When tetragonal HgP$_{2}$ (P4$_{3}$2$_{1}$2) is calculated with PBEsol, the orientationally averaged effective hole mass (harmonic average) is 0.453 m₀, the G$_{Hill}$ is 32.66 GPa, the isotropic Young's modulus in the Voigt–Reuss–Hill (VRH) scheme is 84.21 GPa, the elastic stiffness coefficient c$_{11}$ is 94.52 GPa and the elastic stiffness coefficient c$_{12}$ is 47.85 GPa.